Calculated properties

r2SCAN meta-GGA run on Tb2GeH3 (Cmcm) finished: formation energy from the elements = -0.81 eV atom⁻¹
r2SCAN meta-GGA run on YbMgB24C4 (Imm2) finished: calculated smallest direct gap = 0.16 eV
r2SCAN, for the best-conducting or the mean polarisation run on Ba4 Bi2 O12 Pb1 Sn1 (No. 148) finished: energy of the lowest-lying plasmon mode for the most conducting or the mean polarization = 1.22 eV
r2SCAN with independent particles and HSE06's gap, where absorption reaches 1 per μm run on As5 Br1 Cl2 Ga5 H5 I2 (No. 31) finished: photon energy at α = 1 × 10⁴ cm⁻¹ = 2.49 eV
r2SCAN, of the electrons alone, at long wavelengths run on B11 Be3 Na9 O24 (No. 146) finished: n_max − n_min = 0.006, optical index n = 1.503
HSE06, on the structure from r2SCAN+U, of the electrons alone, at long wavelengths run on Na2NiTiO4 (C2/c) finished: n_max − n_min = 0.334, optical index n = 1.960
r2SCAN meta-GGA run on beta-TaON (P21/c) finished: mass per unit volume = 10.95 g/cm3, formation energy ΔEcp relative to the most competing phases = -53 meV/atom, E_coh = 7.37 eV atom⁻¹
r2SCAN+rVV10 run on Cs4 Se7 Si4 Te3 (100) (No. 198) finished: surface energy σ = 0.20 J/m²
r2SCAN meta-GGA run on Bi1 Mg1 O8 Sb1 Te1 (No. 5) finished: bulk elastic modulus = 128 GPa
Boltzmann equation in r2SCAN run on Al4C2SeS (I-4) finished: fraction of the phonon thermal conductivity carried by interband tunneling at 300 K (r2SCAN BTE) = 0.29 %, max-to-min anisotropy ratio of the phonon thermal conductivity at 300 K from r²SCAN BTE calculations = 1.07, lattice contribution to the thermal conductivity along the least conducting axis at 300 K, calculated by solving the BTE with the r²SCAN functional = 32.61 W/(m K), mean relative phonon linewidth at 300 K (BTE, r2SCAN) = 0.35 %, average lattice thermal conductivity at 300 K (r2SCAN) = 33.4 W/(m K)
r2SCAN meta-GGA run on tetragonal ReSi2 finished: vF (rms) = 7.24 10⁵ m/s, plasma energy along the a direction = 5.37 eV, plasma frequency for light polarized along b = 5.37 eV, Drude plasma frequency for E ∥ c = 8.19 eV
r2SCAN meta-GGA run on N1 Ta1 V1 (No. 129) finished: calculated electronic band gap = 0.00 eV
r2SCAN with the gap of HSE06, with independent particles run on O8 Pb6 Zr1 (No. 14), gap: HSE06, wavelength: 248, period: 100, width: 30, height: 180 finished: refractive index n of the film at 248 nm = 2.78, imaginary part of the film's refractive index at 248 nm = 1.59
r2SCAN meta-GGA run on Ba1 O6 Rb1 Ta1 Ti1 (No. 36) finished: magnetization M = 0.00 μ_B/atom
full matrix elements in PBEsol, on HSE06's bands run on ZrIrSb (F-43m), carriers: holes finished: hole mobility calculated with full matrix elements = 160 cm² V⁻¹ s⁻¹
Eliashberg theory (on r2SCAN's linear response, with PBEsol's spin-orbit correction) run on Ge2 Ta1 (No. 180), spin-orbit: if heavy finished: r2SCAN superconducting coherence length in the clean limit, including any spin-orbit correction = 170 nm, r2SCAN pairing gap variation over the Fermi surface, with spin-orbit correction if any = 25 %, λ⟨ω²⟩ (r2SCAN, with any SOC correction) = 192 meV²